Simulation summary

With r²SCAN+rVV10, we obtain for P42/mnm magnesium fluoride (100) with an I41/amd molybdenum monoboride (001) overlayer a minimum distance across the interface d_min of 2.22 Å and an interface dipole barrier of -0.172 eV.